Calculated properties

When P63/mmc Nb4AlC3(0001) on C2/c Bi2Se3O10(110), fit 2 is calculated with r2SCAN+rVV10, the shortest interfacial contact distance is 1.92 Å and the interface dipole Δ is -0.146 eV.
We ran r2SCAN+rVV10 with HSE06 band edges on rhombohedral KHoS2(10-14) with a fcc Cu(110) overlayer, fit 2 (remark: this method failed a lab check: a barrier's change between two metals on one substrate; 4f levels left out) and found that its n-type Schottky barrier height is 0.683 eV and its p-type Schottky barrier height is 2.50 eV.